DFT results

Task: estimate the HSE06+D3(BJ) result for C2As2F12N2Te4 (space group P21/c) (at 2 GPa) (remark: without LO-TO splitting).
Answer: highest zone-center phonon frequency 2462 cm-1

Q: What does DFT (LDA) give for NaSbTe2 (space group C2/c) (remark: without LO-TO splitting)?
A: The highest zone-center phonon frequency is 191 cm-1.

Task: estimate the MACE-MPA-0 (machine-learned potential) result for Y3Co7Cu2 (space group R-3m) (remark: without LO-TO splitting).
Answer: highest zone-center phonon frequency 250 cm-1

Q: What does HISS give for NaBiTi2O6 (space group C2/c) (remark: without LO-TO splitting)?
A: The highest zone-center phonon frequency is 930 cm-1.

Task: estimate the DFT-PBEsol result for HfTi2Si3 (space group P-1) (remark: without LO-TO splitting).
Answer: highest zone-center phonon frequency 475 cm-1

Task: estimate the SevenNet-0 (machine-learned potential) result for Nb2Co3Mo (space group R-3m) (remark: without LO-TO splitting).
Answer: highest zone-center phonon frequency 266 cm-1

Task: estimate the MACE-MPA-0 (machine-learned potential) result for Fe5Pt4Ni (space group Pmmm) (remark: without LO-TO splitting).
Answer: highest zone-center phonon frequency 225 cm-1

Q: What does MACE-MPA-0 (machine-learned potential) give for TaNiCo4 (space group F-43m) (remark: without LO-TO splitting)?
A: The highest zone-center phonon frequency is 356 cm-1.

Task: estimate the PET-OMAD-S (machine-learned potential) result for MgPb2Sn2Te5 (space group R3m) (remark: without LO-TO splitting).
Answer: highest zone-center phonon frequency 202 cm-1

Task: estimate the PET-OMat-S+D3(BJ) (machine-learned potential) result for C18H12N2O2 (space group C2) (at 2 GPa) (remark: without LO-TO splitting).
Answer: highest zone-center phonon frequency 3178 cm-1

Task: estimate the PET-OMAD-S (machine-learned potential) result for CsNaBr2 (space group P4/nmm) (remark: without LO-TO splitting).
Answer: highest zone-center phonon frequency 201 cm-1

Q: What does MACE-MPA-0 (machine-learned potential) give for TiNb2Mo (space group Immm) (remark: without LO-TO splitting)?
A: The highest zone-center phonon frequency is 223 cm-1.